Calculated properties

crystal	case	theory	remark	¹⁷O quadrupolar coupling constant C_Q [MHz]
low-density a-InGaZnO4 (ρ = 4.75 g/cm³)	O atom (bonded to 3 Ga at 1.84 to 1.96 Å), defect-free, quenched sample 6	r2SCAN with semicore states	such values missed their lab check; a learned potential made the glass	5.25